{"formula": "reaction Al(dmap)Cl2* → AlCl2* + dmap* on Al-terminated θ-CuAl2(001)", "case": "dmap: 1-dimethylamino-2-propoxide", "xc": "r2SCAN+rVV10//rev-vdW-DF2", "remark": "the same calculation in rev-vdW-DF2 missed its lab check", "activation barrier from the adsorbed reactant [eV]": 1.89, "energy of the transition state relative to the gas-phase reactant [eV]": -0.01}